DFT results

[r2SCAN+rVV10] rhombohedral Y2SiBr2 in No. 166: Y-site Vzz = 1.04 ×10²¹ V/m², Y-site field-gradient asymmetry parameter = 0.00, Si-site Vzz = -0.35 ×10²¹ V/m², Si-site field-gradient asymmetry parameter = 0.00, Br-site Vzz = -1.98 ×10²¹ V/m², Br-site field-gradient asymmetry parameter = 0.00
[r2SCAN+rVV10] triclinic Re2AgO8 in No. 2: TCW = 17 K
[r²SCAN] orthorhombic CuY2Ge3 in No. 25: E_form = -0.70 eV/atom
[r²SCAN] tetragonal In2ZnF4 in No. 139: electron mass m* in the basal (ab) plane = 0.38 mₑ, electron effective mass along c = 0.60 mₑ
[r²SCAN] orthorhombic InAu2Mg in No. 59: Au 5d PDOS at EF (states/eV/Au atom) = 0.066, In 5s PDOS at EF (states/eV/In atom) = 0.096, In 5p PDOS at EF (states/eV/In atom) = 0.44
[r²SCAN] tetragonal PdNi15Sb4 in No. 123: magnetisation μ0M = 0.086 T, spin polarisation P(EF) = -32 %
[r²SCAN] tetragonal RhLi2F6 in No. 136: electron DOS mass mde = 7.3 mₑ, effective density of states in the conduction band at room temperature = 4.9e+20 per cm³, splitting between the lowest CB and the next like-spin CB = 0.00 eV, energy separation to the opposite-spin conduction band minimum = 2.26 eV, hole effective mass mp* = 7.7 mₑ, hole DOS mass mdh = 7.2 mₑ
[r²SCAN] HfTi2Ni2Pd2As4 in Pm: mean Bader atomic volume of hafnium = 13.4 Å³, mean Bader atomic volume of titanium = 10.3 Å³, mean Bader atomic volume of nickel = 12.9 Å³, mean Bader atomic volume of palladium = 17.5 Å³, mean Bader atomic volume of arsenic = 20.0 Å³
[r²SCAN] orthorhombic AuPtLa in No. 44: density of states at the Fermi level = 0.53 per eV per atom
[r2SCAN+rVV10] monoclinic Rb2H2TeSe in No. 6: electron effective mass = 0.50 mₑ
[r²SCAN] orthorhombic Ag2Pd2Y3 in No. 65: dNN(Pd–Pd) = 2.70 Å, shortest Y–Pd bond length = 2.84 Å, shortest Pd–Ag bond length = 2.85 Å, shortest Y–Ag bond length = 3.14 Å
[r2SCAN+U+rVV10] orthorhombic VLiNa4I8 in No. 65: mean atoms-in-molecules (AIM) charge on Na = 0.86 e, mean atoms-in-molecules (AIM) charge on Li = 0.92 e, mean atoms-in-molecules (AIM) charge on V = 1.46 e, mean atoms-in-molecules (AIM) charge on I = -0.73 e